Crystal & Space group & Case & Theory & Result & lab value \\
\hline
WSSe & P3m1 & P on the S site (P(S)) (site 1 of 4), 1 in 16 & PBE+D3(BJ) & lattice constant a 3.221 Å; lattice constant c 24.71 Å; mean distance from the doped site to its 3 nearest neighbours 2.430 Å; change in volume per atom -0.432 % & - \\
pseudocubic CdIn2Se4 & - & - & PBEsol & lattice constant a 5.782 Å; lattice constant c 5.922 Å; density 5.519 g/cm³; mean distance to the nearest neighbour 2.613 Å; mean distance from In to its 4 nearest neighbours 2.608 Å & a = 5.823 Å (298 K, a = c), density = 5.54 g/cm³ (direct experimental density, not x-ray) \\